WMo7O24 (Cm)
functional: r²SCAN+U, at 0 K, by one route
spontaneous polarization: 4.3 μC/cm2